Calculated properties

Bi_W in a-W$_{39}$Si$_{23}$N$_{38}$, mean over sites | DFT (r2SCAN) (remark: a learned potential made the glass) | Bader charge of Bi: 0.52 e | Bader volume of Bi: 19.9 Å³ | magnetic moment of Bi: 0 μB | distance from Bi to its nearest atom: 2.38 Å
monoclinic YAl$_3$N$_4$ [Cm], point defect $\mathrm{Au_{Al}}$, an ordered alloy, on the 2a site with 4 N neighbours at a mean 1.96 Å | DFT (r2SCAN) (remark: the spin is unsure) | unpaired electrons (charge +4): 0.0 | unpaired electrons (charge +3): 1 | unpaired electrons (charge -1): 1 | unpaired electrons (charge -2): 0.0 | local moment on the Au atom (charge +3, in its PAW sphere): 0.03 μB | local moment on the Au atom (charge -1, in its PAW sphere): 0.20 μB
gaseous Al(OMe)2, name: dimethoxoaluminium | binary-encounter-Bethe (BEB) theory on G0W0 levels//ωB97X-D3(BJ) (remark: not checked against measurements) | electron-impact ionization rate coefficient (Maxwellian electrons, kT = 2 eV): 4.1e-16 m³/s | electron-impact ionization rate coefficient (Maxwellian electrons, kT = 3 eV): 2.9e-15 m³/s | electron-impact ionization rate coefficient (Maxwellian electrons, kT = 5 eV): 1.8e-14 m³/s | electron-impact ionization rate coefficient (Maxwellian electrons, kT = 10 eV): 8.8e-14 m³/s
cubic ZnS (F-43m) with I/(I+S) = 3.12% (8.0×10²⁰ cm⁻³), periodic array of neutral dopants, at the undoped r2SCAN lattice | DFT (r2SCAN) (remark: not checked against measurements) | change from spin-orbit coupling in the Fermi level's depth in the band (undoped host with as many electrons in rigid bands): -0.001 eV
monoclinic zirconium(IV) oxide, point defect $\mathrm{Pt_{Zr}}$, charge -3, spin 1/2, about C1 symmetry, nucleus: O with 1 Pt at 2.03 Å and 3 Zr at 2.07 to 2.23 Å, 2.03 Å from the atom with the most spin | DD-PBE0 on HSE06 geometries (remark: this charge is never the stable one) | isotropic ¹⁷O hyperfine coupling a: -9.36 MHz | axial ¹⁷O hyperfine coupling b (A∥ = a + 2b): -2.24 MHz | quadrupole coupling eQVzz/h of ¹⁷O: -3.00 MHz | net spin on the atom (in its Voronoi cell): 0.017 electrons
surface reaction Hf(CH$_3$)$_2$(ads) + H(ads) → Hf(CH$_3$)(ads) + CH$_4$(ads) on Si-terminated HfSi(210) (lattice parameters b < c < a) | optB88-vdW//rev-vdW-DF2 (remark: the same calculation in rev-vdW-DF2 missed its lab check; the saddle is only one stage's, and another may be higher; a lower minimum lies just before the saddle; DFT didn't follow the whole path) | activation barrier from the separately adsorbed reactants: 1.01 eV
amorphous SiO2 with 4.1 OH per nm², reaction O-H* + O-Sn(OMe)3* → (O)2Sn(OMe)2* + MeOH (later ligand exchange; following O-H* + Sn(OMe)4 → O-Sn(OMe)3* + MeOH; the grafted Sn is bonded to one O and one OH of the surface), 1.45 nm² cell | rev-vdW-DF2//r2SCAN+rVV10 (remark: not checked against measurements; one patch of a glass that a learned potential made) | reaction energy (to the separated products): 0.75 eV | reaction energy (to the separated products, at the best site found): 0.57 eV | reaction energy (to the adsorbed products, before desorption): -0.02 eV | desorption energy of the gaseous product: 0.77 eV
a free-standing (100) film of 6 cation layers cut from non-polar orthorhombic (Pbcn) HfO2, indexed on a 4.9 × 5.7 × 5.2 Å cell, at -3% biaxial strain, bare | HSE06 on r2SCAN+rVV10 geometries (remark: not checked against measurements; it may have no barrier to the lower form; only metastable; the k-mesh can miss a band edge) | electron affinity (from the bulk band edge, face with the higher vacuum level): 2.22 eV | electron affinity (from the bulk band edge, face with the lower vacuum level): 1.98 eV
β-Si$_3$N$_4$(0001) with OH and NH coverages of 6.0 and 6.0 nm⁻², band of the bend of NH bonded to two Si (the higher in wavenumber of 2 such; one mode per cell) at the reacting site before the step O-H* + Hf(NMe2)4 → O-Hf(NMe2)3* + HNMe2, 1.5 nm² cell | DFT-PBEsol (remark: not checked against measurements; rough, from few k-points) | infrared intensity (per cell, summed over both in-plane directions): 170 km/mol
zinc-blende carborundum, point defect $\mathrm{Si_{i}}$, 3C polytype, charge +2, spin 1, about C3v symmetry, nucleus: Si with 4 C at 1.83 Å and 6 Si at 2.38 to 2.40 Å, part of the defect and with the most spin | hybrid DFT (HSE06) (remark: the ground state is unsure; the cell is far too small for this state; the isotropic part lacks core polarization) | principal ²⁹Si hyperfine value (smallest in size): -0.03 MHz | principal ²⁹Si hyperfine value (middle in size): -3.23 MHz | principal ²⁹Si hyperfine value (largest in size): -3.23 MHz
AlN in the wurtzite structure with 25% Mg and 25% Zr cation substitution and with doped and dopant-free cation planes alternating along c, stress-free, Al24Mg12Zr12N48 cell, lowest unconstrained path found for polarization reversal in 48 formula units | DFT (r2SCAN) (remark: not checked against measurements) | switching barrier: 50.6 meV per formula unit
gas-phase formation of SiBr$_3$SiCl$_3$ and SiBrCl$_3$ from SiBr$_4$ and Si$_2$Cl$_6$ by silylation | PW6B95-D3(BJ)//ωB97X-D3(BJ) (remark: not checked against measurements) | reaction enthalpy at 298 K: -7.9 kJ/mol